{"formula": "Sr2NiPdB2N2", "sg": "P-4m2", "xc": "r2SCAN", "formation energy [eV per atom]": -0.91}
{"formula": "Ti4Nb2WSb", "sg": "I4/mmm", "xc": "r2SCAN", "formation energy [eV per atom]": -0.11}
{"formula": "CZr2", "sg": "P-3m1", "xc": "r2SCAN", "formation energy [eV per atom]": -0.70}
{"formula": "3R-TaS2", "sg": "R3m", "xc": "vdW-DF3-opt2", "formation energy [eV per atom]": -1.14, "expt.": "TaS2 (hexagonal): formation enthalpy = -354 kJ/mol (298 K)"}
{"formula": "BeCd2I2Te2", "sg": "C2", "xc": "r2SCAN+rVV10", "formation energy [eV per atom]": -0.49}
{"formula": "Mg26GeSe27", "sg": "F-43m", "xc": "HSEsol", "formation energy [eV per atom]": -1.34}
{"formula": "LiMoP", "sg": "Pmmn", "xc": "r2SCAN", "formation energy [eV per atom]": -0.59}
{"formula": "Mo2SnB2", "sg": "I-4m2", "xc": "r2SCAN", "formation energy [eV per atom]": -0.29}
{"formula": "HoLiTe2", "sg": "Fd-3m", "xc": "r2SCAN+rVV10", "formation energy [eV per atom]": -1.52}
{"formula": "LuNiGe", "sg": "Pnma", "xc": "r2SCAN", "formation energy [eV per atom]": -0.83}
{"formula": "Au3Zn", "sg": "I4/mmm", "xc": "r2SCAN", "formation energy [eV per atom]": -0.12}
{"formula": "GaSiCN", "sg": "Pmc21", "xc": "r2SCAN", "formation energy [eV per atom]": -0.49}
{"formula": "HfLi2N2", "sg": "P-3m1", "xc": "r2SCAN", "formation energy [eV per atom]": -1.36}
{"formula": "RhSn", "sg": "P6/mmm", "xc": "r2SCAN", "formation energy [eV per atom]": -0.47}
{"formula": "HfO4W", "sg": "P21/c", "xc": "SCAN", "formation energy [eV per atom]": -2.87}
{"formula": "Nd2Ni2Sn", "sg": "Immm", "xc": "r2SCAN", "formation energy [eV per atom]": -0.52}